Computed values

Task: estimate the r2SCAN result for the (10-10) surface of wurtzite BeO (P63mc).
Answer: ionization potential (IP) 7.35 eV